Computed values

aqueous cleavage of the Si-O bond of SiF2-O in the ring SiF2O(SiH2O)2 (a cluster model of strained SiO2) by water, associative pathway in pure water, 3 extra explicit H2O by PBE0-D3(BJ)/SMD//B3LYP-D4 (remark: this method missed its lab check; the change with temperature is unreliable) → log10 of the Eyring rate per bond in s⁻¹ (80 °C, in pure water) 5.7, log10 of the Eyring rate per bond in s⁻¹ (160 °C, in pure water) 5.6
Si–N bond cleavage in Si(NHSiH3)3-NH2 (silicon nitride cluster model) via acid hydrolysis with aqueous H3O⁺, 1 M etchant, 3 more waters treated explicitly, associative channel by ωB97M-V/C-PCM//B3LYP-D4 (remark: this method missed its lab check; the change with temperature is unreliable; ωB97M-V's Si-N barriers are far below those from measured etch rates) → log10 of the Eyring rate per bond in s⁻¹ (80 °C, 1 mol/L of etchant) 6.9, log10 of the Eyring rate per bond in s⁻¹ (160 °C, 1 mol/L of etchant) 7.8
aqueous cleavage of the Ge-S bond of Ge(OH)3-SGeH3 (a cluster model of sulfur-passivated germanium) by H2O2 (keeping its O-O bond), 1 M etchant, 3 more waters treated explicitly, associative channel by r2SCAN-D4/SMD//B3LYP-D4 (remark: this method missed its lab check; the change with temperature is unreliable) → log10 of the Eyring rate per bond in s⁻¹ (80 °C, 1 mol/L of etchant) -1.0
hydrolysis of In(OH)2(H2O)–PH2 (a cluster mimicking InP) at the In–P bond promoted by NH3(aq), hydrolysis in 1 M etchant with 3 extra explicit solvent waters by r2SCAN-D4/SMD//B3LYP-D4 (remark: this method missed its lab check; the change with temperature is unreliable; the metal has fewer neighbors than in many solids, so may react far more easily than its film; the metal may hold too few waters; ωB97M-V's barriers on metals are below measured ones) → log10 of the Eyring rate per bond in s⁻¹ (80 °C, 1 mol/L of etchant) -0.2
aqueous-phase Si–Br bond scission in SiH3-Br by water (aided by HF), 1 M etchant, 3 more waters treated explicitly, associative channel by LC-ωPBE-D3(BJ)/SMD//B3LYP-D4 (remark: this method missed its lab check; the change with temperature is unreliable; rough, as its top isn't a saddle) → log10 of the Eyring rate per bond in s⁻¹ (80 °C, 1 mol/L of etchant) 7.2
HF attack on a Si(OH)2F-OSi(OH)3 cluster representing SiO2 with Si–O bond rupture in aqueous medium, 1 M etchant, 3 more waters treated explicitly, associative channel by r2SCAN-D4/SMD//B3LYP-D4 (remark: this method missed its lab check; the change with temperature is unreliable) → log10 of the Eyring rate per bond in s⁻¹ (80 °C, 1 mol/L of etchant) 6.2
the aqueous cleavage of the Si-C bond of Si(OH)3-CH(SiH3)2 (a cluster model of SiC or SiCO) by OH⁻, 3 further explicit waters, etchant at 1 mol/L, associative path by ωB97M-V/C-PCM//B3LYP-D4 (remark: this method missed its lab check; the change with temperature is unreliable) → log10 of the Eyring rate per bond in s⁻¹ (80 °C, 1 mol/L of etchant) 2.3
aqueous cleavage of the Si-Si bond of SiH(OH)-SiH2 in the ring SiH(OH)(SiH2)4 (a cluster model of amorphous silicon) by water, 3 additional explicit water molecules, pure water, direct pathway without an adduct by PBE0-D3(BJ)/SMD//B3LYP-D4 (remark: this method missed its lab check; the change with temperature is unreliable) → log10 of the Eyring rate per bond in s⁻¹ (80 °C, in pure water) -1.1, log10 of the Eyring rate per bond in s⁻¹ (160 °C, in pure water) -0.2
the aqueous cleavage of the Hf-O bond of Hf(OH)3-OHf(OH)3 (a cluster model of HfO2) by OH⁻, no further explicit waters, etchant at 1 mol/L, hydrolysis by PBE0-D3(BJ)/SMD//B3LYP-D4 (remark: this method missed its lab check; the change with temperature is unreliable; the metal has fewer neighbors than in many solids, so may react far more easily than its film; the metal may hold too few waters; with so few waters the separated reactants lie too high, so the etchant seems too reactive; ωB97M-V's barriers on metals are below measured ones; forms with a further bridge, which can be much lower, were left out) → log10 of the Eyring rate per bond in s⁻¹ (80 °C, 1 mol/L of etchant) -0.5
cleavage of the Ge–H bond in the germanium cluster model GeH(GeH3)2–H by HF in aqueous solution, 3 extra explicit H2O, [etchant] = 1 M, direct route, no adduct by DLPNO-CCSD(T)/CBS//B3LYP-D4 plus ωB97M-V/SMD solvation (remark: this method missed its lab check; the change with temperature is unreliable; ωB97M-V's barriers for Ge and SiGe are far above those from measured etch rates) → log10 of the Eyring rate per bond in s⁻¹ (80 °C, 1 mol/L of etchant) -13.4
the aqueous cleavage of the Si-O bond of Si(CH3)(OH)2-OSiH3 (a cluster model of a low-k organosilicate) by HF2⁻, 3 further explicit waters, etchant at 1 mol/L, associative path by LC-ωPBE-D3(BJ)/SMD//B3LYP-D4 (remark: this method missed its lab check; the change with temperature is unreliable) → log10 of the Eyring rate per bond in s⁻¹ (80 °C, 1 mol/L of etchant) 1.6
OH⁻-induced Si–N scission of Si(OSiH3)2(NH2)-NHSiH3 (SiON cluster model) in water, 1 M etchant, 3 more waters treated explicitly, associative channel by PBE0-D3(BJ)/SMD//B3LYP-D4 (remark: this method missed its lab check; the change with temperature is unreliable; probably overstates the barrier, as another protonated group would leave first; ωB97M-V's Si-N barriers are far below those from measured etch rates) → log10 of the Eyring rate per bond in s⁻¹ (80 °C, 1 mol/L of etchant) 3.4
aqueous-phase Ga–O bond breaking by the OH⁻ anion in gallium silicate modeled by the Ga(OH)2(H2O)-OSi(OH)3 cluster, hydrolysis in 1 M etchant with 3 extra explicit solvent waters by LC-ωPBE-D3(BJ)/SMD//B3LYP-D4 (remark: this method missed its lab check; the change with temperature is unreliable; the metal has fewer neighbors than in many solids, so may react far more easily than its film; the metal may hold too few waters; ωB97M-V's barriers on metals are below measured ones; forms with a further bridge, which can be much lower, were left out) → log10 of the Eyring rate per bond in s⁻¹ (80 °C, 1 mol/L of etchant) 3.3
H3PO4-induced Si-Cl cleavage in Si(SiH3)3-Cl (halogen-etched Si cluster model, aqueous), 1 M etchant, 3 more waters treated explicitly, associative channel by LC-ωPBE-D3(BJ)/SMD//B3LYP-D4 (remark: this method missed its lab check; the change with temperature is unreliable; rough, as its top isn't a saddle) → log10 of the Eyring rate per bond in s⁻¹ (80 °C, 1 mol/L of etchant) 0.4, log10 of the Eyring rate per bond in s⁻¹ (160 °C, 1 mol/L of etchant) 0.9
aqueous Si–N cleavage of the SiF3-N(SiH3)2 cluster model of SiN_x with water as the reactant and NH3 as the promoter, 1 M etchant, 3 more waters treated explicitly, associative channel by r2SCAN-D4/SMD//B3LYP-D4 (remark: this method missed its lab check; the change with temperature is unreliable; ωB97M-V's Si-N barriers are far below those from measured etch rates) → log10 of the Eyring rate per bond in s⁻¹ (80 °C, 1 mol/L of etchant) 6.0
aqueous cleavage of the Si-B bond of SiH2(OH)-BH3⁻ (a cluster model of boron-doped silicon) by water, 3 additional explicit water molecules, pure water, direct pathway without an adduct by r2SCAN-D4/SMD//B3LYP-D4 (remark: this method missed its lab check; the change with temperature is unreliable) → log10 of the Eyring rate per bond in s⁻¹ (80 °C, in pure water) -5.9, log10 of the Eyring rate per bond in s⁻¹ (160 °C, in pure water) -3.9
aqueous cleavage of the Si-O bond of Si(OH)2-O in the ring Si(OH)2O(Si(OH)2O)3 (a cluster model of SiO2) by water (helped by H3PO4), 1 M etchant, 3 more waters treated explicitly, associative channel by PBE0-D3(BJ)/SMD//B3LYP-D4 (remark: this method missed its lab check; the change with temperature is unreliable) → log10 of the Eyring rate per bond in s⁻¹ (80 °C, 1 mol/L of etchant) -0.2, log10 of the Eyring rate per bond in s⁻¹ (160 °C, 1 mol/L of etchant) 2.0
Si-N bond breaking by aqueous N(CH3)4⁺/OH⁻ etchant in the Si nitride model cluster Si(NH2)2F-NHSiH3, 3 more waters included explicitly, 1 mol dm⁻³ etchant with its components already associated, proceeds associatively by PBE0-D3(BJ)/SMD//B3LYP-D4 (remark: this method missed its lab check; the change with temperature is unreliable; probably overstates the barrier, as another protonated group would leave first; ωB97M-V's Si-N barriers are far below those from measured etch rates) → log10 of the Eyring rate per bond in s⁻¹ (80 °C, 1 mol/L of preassociated etchant) 4.5
cleavage of the Si–N bond of the silicon nitride cluster model Si(NH2)2(OH)-NH2 by HF in aqueous solution, 1 M etchant, 3 more waters treated explicitly, associative channel by r2SCAN-D4/SMD//B3LYP-D4 (remark: this method missed its lab check; the change with temperature is unreliable; ωB97M-V's Si-N barriers are far below those from measured etch rates) → log10 of the Eyring rate per bond in s⁻¹ (80 °C, 1 mol/L of etchant) 9.3
the aqueous cleavage of the Si-O bond of Si(OH)F2-OH by H3PO4, 3 further explicit waters, etchant at 1 mol/L, associative path by LC-ωPBE-D3(BJ)/SMD//B3LYP-D4 (remark: this method missed its lab check; the change with temperature is unreliable) → log10 of the Eyring rate per bond in s⁻¹ (80 °C, 1 mol/L of etchant) 5.5, log10 of the Eyring rate per bond in s⁻¹ (160 °C, 1 mol/L of etchant) 4.9
the aqueous oxidation of the Si-Si bond of SiH(OH)-SiH2 in the ring SiH(OH)(SiH2)3 (a cluster model of amorphous silicon) by HO2⁻, 3 further explicit waters, etchant at 1 mol/L, multistep oxidation by PBE0-D3(BJ)/SMD//B3LYP-D4 (remark: this method missed its lab check; the change with temperature is unreliable) → log10 of the Eyring rate per bond in s⁻¹ (80 °C, 1 mol/L of etchant) 8.2
Ta-O hydrolysis step in acidic wet etching of Ta2O5 (modeled by the TaO(OH)2-OTaO(OH)2 cluster) with aqueous H3O⁺, no further explicit waters, etchant at 1 mol/L, hydrolysis by PBE0-D3(BJ)/SMD//B3LYP-D4 (remark: this method missed its lab check; the change with temperature is unreliable; the metal has fewer neighbors than in many solids, so may react far more easily than its film; the metal may hold too few waters; with so few waters the separated reactants lie too high, so the etchant seems too reactive; ωB97M-V's barriers on metals are below measured ones; forms with a further bridge, which can be much lower, were left out) → log10 of the Eyring rate per bond in s⁻¹ (80 °C, 1 mol/L of etchant) 4.5, log10 of the Eyring rate per bond in s⁻¹ (160 °C, 1 mol/L of etchant) 6.0
OH⁻-induced splitting of Ga(OH)2(H2O)-PH2 (GaP model cluster) at its Ga–P bond under aqueous conditions, hydrolysis in 1 M etchant with 2 extra explicit solvent waters by ωB97M-V/C-PCM//B3LYP-D4 (remark: this method missed its lab check; the change with temperature is unreliable; the metal has fewer neighbors than in many solids, so may react far more easily than its film; the metal may hold too few waters; ωB97M-V's barriers on metals are below measured ones) → log10 of the Eyring rate per bond in s⁻¹ (80 °C, 1 mol/L of etchant) -1.6
aqueous cleavage of the Si-O bond of SiH-O at a corner of the cage Si4O6, whose other corners bear H (a cluster model of hydrogen silsesquioxane) by F⁻, 1 M etchant, 3 more waters treated explicitly, associative channel by LC-ωPBE-D3(BJ)/SMD//B3LYP-D4 (remark: this method missed its lab check; the change with temperature is unreliable; rough, as its top isn't a saddle) → log10 of the Eyring rate per bond in s⁻¹ (80 °C, 1 mol/L of etchant) 4.6